Compound	Case	Method	Remark	Result
Rh(cyclo[CCHCHCHCH])(cod)* dissociation on Rh(100) (yielding Rh(cod)* + cyclo[CCHCHCHCH]*)	cod: 1,5-cyclooctadiene	r²SCAN+rVV10//rev-vdW-DF2	this method puts whole depositions too far uphill; an adsorbate's ring lies on the surface, and has nearly left its metal	ΔE_rxn (species adsorbed separately) 0.62 eV
dissociation Si3H8* → SiH3SiH2SiH2* + H* on the mixed Ni/Si-terminated NiSi(111) surface precovered with 1.9 dmap per nm²	1.54 nm² cell, dmap: 1-dimethylamino-2-propoxide	r²SCAN+rVV10//rev-vdW-DF2	not checked against measurements; an adsorbed state may be short-lived; it may split as it lands; the layer rearranges into a lower form than its reference; the layer has a lower arrangement that the search missed	ΔE_rxn (species adsorbed separately) -1.42 eV
amorphous Zr2Al2O7	reaction Zr-O + H2 → Zr-H + H-O of one molecule with one Zr-O bond, at one 2 Å bond picked for a low product, with the attacked Zr bonded to 6 O, and the leaving O to 3 Zr at angles of 103° and 126° to the bond	PBE0-D3(BJ) on r²SCAN+rVV10 geometries	the same calculation in r2SCAN+rVV10 missed its lab check on reaction energies; a learned potential made the glass; other bonds change too; the search is unsure in glasses with a metal; the attacked bond doesn't fully break	ΔE_rxn (vs. free molecule + empty glass, negative = favourable) 0.40 eV
H2O* → OH* + H* on Ir(111) at a MeCp precoverage of 1.9 nm⁻²	A = 1.61 nm²	rev-vdW-DF2	not checked against measurements	ΔE_rxn (species adsorbed separately) 0.10 eV
the reaction cyclo[C(CH3)(Si)CHCHCHCH]* → (MeCp)* + Si* on Si-terminated ZrSi2(021) (axes c < a < b)	-	r²SCAN+rVV10//rev-vdW-DF2	not checked against measurements	ΔE_rxn (species adsorbed separately) -0.36 eV
the reaction SiH2Cl2* → SiH2Cl* + Cl* on Si-terminated PtSi(011) (axes b < a < c) precovered with 15.8 Si per nm²	1.58 nm² cell	optB88-vdW//rev-vdW-DF2	not checked against measurements; the surface itself rearranges; the layer rearranges into a lower form than its reference; the search may have missed a lower arrangement of the layer	ΔE_rxn (species adsorbed separately) -1.44 eV
the reaction Ni(acac)* → Ni* + acac* on Al-terminated Ni2Al3(10-11)	acac: acetylacetonate	rev-vdW-DF2	this method puts whole depositions too far uphill	ΔE_rxn (species adsorbed separately) -0.03 eV
hydroxylated hexagonal La2O3(0001), with 10.0 OH per nm²	reaction O-H* + O-Zr(NEtMe)3* → (O)2Zr(NEtMe)2* + HNEtMe (later ligand exchange; following O-H* + Zr(NEtMe)4 → O-Zr(NEtMe)3* + HNEtMe; the grafted Zr is bonded to one O and one OH of the surface), 1.20 nm² cell	HSE06-D3(BJ)//r²SCAN+rVV10	not checked against measurements	energy change of reaction, final state = separated products 0.36 eV; reaction energy to separated products at the most favourable site found 0.26 eV; energy of reaction to the adsorbed products (desorption not included) -0.46 eV; desorption energy of the gaseous product 0.82 eV
F-terminated Si(100)-(2×1) (one F per dimer atom)	etch step (*Si)2(*SiF)SiF + F2(g) → (*Si)(*SiF)SiF2 + *SiF (F2 breaking the Si-Si back bond; biaxially strained by -2%), in-plane cell area of 1.14 nm²	HSE06-D3(BJ)//r²SCAN+rVV10	not checked against measurements	product energy relative to the separated reactants -6.74 eV
reaction Ru(PhEt)(chd)* + O* → Ru(chd)* + cyclo[C(CH2CH3)CH(O)CHCHCHCH]* on Ru(10-11)	PhEt: ethylbenzene, chd: 1,3-cyclohexadiene	rev-vdW-DF2	this method puts whole depositions too far uphill; an adsorbed state has a lower form, perhaps behind a barrier; an adsorbate's ring lies on the surface, and has nearly left its metal	ΔE_rxn (species adsorbed separately) -1.91 eV
bare beta-Ga2O3(010)	reaction TiCl4 → TiCl3* + Cl* (dissociative adsorption), surface supercell of 1.37 nm²	r²SCAN+rVV10	not checked against measurements; other bonds change too	reaction energy from separated reactants to product -3.92 eV
splitting of surface-bound SiH2I2 into adsorbed SiH2I and one iodine adatom on the silicon-terminated (111) face of NiSi2 precovered with 7.8 chlorine atoms per square nanometer	A = 1.15 nm²	r²SCAN+rVV10//rev-vdW-DF2	not checked against measurements; the surface itself rearranges; the layer rearranges into a higher form than its reference, and a lower one may exist	ΔE_rxn (species adsorbed separately) 2.03 eV
Al(CH3)3* → Al(CH3)2* + CH3* on the Al/Ni-terminated NiAl(110) surface with 1.2 iPr-dad nm⁻² preadsorbed	1.64 nm² cell, iPr-dad: 1,4-diisopropyl-1,4-diazabutadiene	r²SCAN+rVV10//rev-vdW-DF2	this method puts whole depositions too far uphill	ΔE_rxn (species adsorbed separately) -0.31 eV
α-cristobalite SiO2(101) with 4.9 single silanols per nm²	reaction B-O-H* + InMe3 → B-O-InMe2* + CH4 (next cycle's ligand exchange; following O-H* + BCl3 → O-BCl2* + HCl and then O-BCl2* + H2O → O-BCl(OH)* + HCl and then O-BCl(OH)* + H2O → O-B(OH)2* + HCl; the grafted B is bonded to one O of the surface), 1.63 nm² cell	rev-vdW-DF2//r²SCAN+rVV10	not checked against measurements; other bonds change too	reaction energy from separated reactants to separated products -1.57 eV; reaction energy from isolated reactants to adsorbed products (before desorption) -1.61 eV; desorption energy of the gas-phase product 0.03 eV
In2O3 (amorphous)	reaction In-O + HCl → In-Cl + H-O of one molecule with one In-O bond, one site selected for a low-lying product, d(In–O) = 2.02 Å, ∠In–O–In = 91° and 119° involving this bond, attacked In with 5 O neighbors, leaving O with 3 In	r²SCAN on r²SCAN+rVV10 geometries	the same calculation in r2SCAN+rVV10 missed its lab check on reaction energies; a learned potential made the glass; other bonds change too; the search is unsure in glasses with a metal; the molecule falls apart with no barrier; the attacked bond doesn't fully break	ΔE_rxn (vs. free molecule + empty glass, negative = favourable) -0.26 eV
the reaction CH2CCH2* → CH2CCH* + H* on Mo/Si-terminated tetragonal MoSi2(110)	-	r²SCAN+rVV10//rev-vdW-DF2	not checked against measurements	ΔE_rxn (species adsorbed separately) 0.20 eV